ScAsS3 in P2_1/m, monoclinic / r²SCAN+D4 / aa component of the lattice thermal conductivity tensor at room temperature (BTE with r2SCAN force constants) 5.83 W/(m·K) / r2SCAN lattice thermal conductivity κL in the b direction at room temperature from the phonon Boltzmann equation 9.79 W/(m·K) / κL,c(300 K) from DFT (r2SCAN) + phonon BTE 1.36 W/(m·K) / Γ_4ph/Γ_total of heat-carrying phonons at room temperature (r2SCAN, BTE) 3.6 % / phonon mean free path at which the normalized cumulative κL reaches 0.5 (BTE with r2SCAN, T = 300 K) 55.0 nm / direction-averaged phonon thermal conductivity of the isotopically pure crystal at room temperature from the Boltzmann transport equation with r2SCAN 5.67 W/(m·K)
GaAsF6 in R-3, rhombohedral / r²SCAN+rVV10 / density ρ 4.02 g/cc / decomposition energy (negative if stable) 405 meV atom⁻¹ / cohesive energy Ec 3.60 eV atom⁻¹
Rb2Se2O5 in P1, triclinic / HSE06+D3 / computed Eg^dir 5.07 eV / computed band gap in the presence of spin-orbit coupling 4.99 eV / density ρ 3.83 g/cc / decomposition energy (negative if stable) 1 meV atom⁻¹
Li8TaO6 in P-1, triclinic / r²SCAN with independent particles and HSE06's gap, where absorption reaches 1 per μm (remark: by direct transitions alone, 0.27 eV above the indirect gap) / optical absorption edge taken at α = 1 μm⁻¹ 1.99 eV